Calculated properties

NaLaTi2O6 [P4/mmm] by revTPSS → computed smallest direct gap 2.280 eV
PbHgTe2 [C2] by DFT (r2SCAN) → energy relative to the C2/m order -1.121 meV/atom
V2Sn [I4/mmm], (001) in-plane biaxial strain of +4.5%, no out-of-plane cell relaxation by DFT (PBEsol) → density of states within about 0.2 eV of the Fermi level 0.721 states/eV per atom, mean Fermi velocity 3.038 10⁵ m/s, energy relative to the unstrained cell 64.22 meV/atom, mean in-plane stress, positive in tension 13.52 GPa
Sc4STe5 [C2/m] by DFT (PBEsol) → energy of formation -1.28 eV per atom